Calculations on BeLi2S4Ti (I-4) with DFT (r2SCAN) yield a cell volume per atom of 19.2 Å³/atom.